Computed values

Formula  Case  Method  Remark  Shortest bond from adsorbate F to surface Mo [Å]  Largest change in F-H bond length on adsorption [Å]
HF adsorbed on the bare (110) facet of Mo  coverage 0.89 per nm², intact  r²SCAN+rVV10  at best metastable, as a reacted form is lower in r2SCAN+rVV10  2.40  0.038